First-principles data

r2SCAN+U gives FeF3(010) surface in P2_1/m, #11 (remark: may be polar) a surface energy of 0.75 J/m^2.

r2SCAN meta-GGA gives Mn2HfAl(111) surface in Fm-3m, #225 a surface energy of 1.97 J/m^2.